Computed values

The reaction [C4H10O2Si]H* + Ru(EtCp)2 → [C4H10O2Si]Ru(EtCp)* + EtCpH (Ru(EtCp)2 = bis(ethylcyclopentadienyl)ruthenium) at a full inhibitor layer of butyltrihydroxysilane (bound by Si(nBu)(OH)3 + H* → SiC4H11O2* + H2O; 2.8 per nm²) on a-SiO2 (4.1 OH/nm²) (1.45 nm² cell, gas at 10 Pa) was studied in transition-state theory on HSE06-D3(BJ)//r²SCAN+rVV10 (remark: not checked against measurements; one patch of a glass that a learned potential made; the slab has a lower form; with estimated vibrations), where its log₁₀ of the net reaction rate per surface site (s⁻¹) at 150 °C, side reactions ignored equals -20.8, its log₁₀ of the net reaction rate per surface site (s⁻¹) at 250 °C, side reactions ignored equals -16.8 and its log₁₀ of the net reaction rate per surface site (s⁻¹) at 350 °C, side reactions ignored equals -14.4.

Within transition-state theory on HSE06-D3(BJ)//r²SCAN+rVV10, the reaction N-H* + MoCp2H2 → N-MoH(C5H5)2* + H2 (MoCp2H2 = bis(cyclopentadienyl)dihydridomolybdenum) on amorphous Si3N4 with 4.3 NH2 and 4.3 NH per nm² (1.16 nm² cell, gas at 10 Pa) (remark: r2SCAN+rVV10 missed its lab check on sticking probabilities; its edge-sharing tetrahedra may be unusually reactive; one patch of a glass that a learned potential made; the slab has a lower form; with estimated vibrations) is found to have a log₁₀ of the net reaction rate per surface site (s⁻¹) at 150 °C, side reactions ignored of -22.6, a log₁₀ of the net reaction rate per surface site (s⁻¹) at 250 °C, side reactions ignored of -18.6, a log₁₀ of the net reaction rate per surface site (s⁻¹) at 350 °C, side reactions ignored of -15.9 and a log₁₀ of the net reaction rate per surface site (s⁻¹) at 450 °C, side reactions ignored of -13.8.

Within transition-state theory on r²SCAN+rVV10, the reaction SiH2(NEt2)2 → C8H21N2Si* + H* (by C-H scission; SiH2(NEt2)2 = bis(diethylamino)silane) at a full inhibitor layer of (dimethylamino)trimethylsilane (bound by SiMe3(NMe2) → SiC5H14N* + ½ H2; 1.9 per nm²) on clean (0001) surface of ruthenium (1.57 nm² cell, gas at 10 Pa) (remark: not checked against measurements; an unconfirmed saddle; assumes that the H is carried off; the inhibitors move aside, over an unknown barrier; with estimated vibrations) is found to have a log₁₀ of the net reaction rate per surface site (s⁻¹) at 150 °C, side reactions ignored of -5.1, a log₁₀ of the net reaction rate per surface site (s⁻¹) at 250 °C, side reactions ignored of -4.9 and a log₁₀ of the net reaction rate per surface site (s⁻¹) at 350 °C, side reactions ignored of -4.6.

Within transition-state theory on HSE06-D3(BJ)//r²SCAN+rVV10, the reaction O-[C3H9Si]* + MoO2Cl2 → O-MoOCl2(O[C3H9Si])* at a full inhibitor layer of (dimethylamino)trimethylsilane (bound by SiMe3(NMe2) + H* → SiC3H9* + C2H7N; 2.7 per nm²) on a-Al2O3 (7.2 OH/nm²) (1.11 nm² cell, gas at 10 Pa) (remark: not checked against measurements; one patch of a glass that a learned potential made; the product can fall back, so it assumes a further step that takes 1 s; the slab has a lower form; with estimated vibrations) is found to have a log₁₀ of the net reaction rate per surface site (s⁻¹) at 250 °C, side reactions ignored of -6.0, a log₁₀ of the net reaction rate per surface site (s⁻¹) at 400 °C, side reactions ignored of -4.9 and a log₁₀ of the net reaction rate per surface site (s⁻¹) at 550 °C, side reactions ignored of -5.7.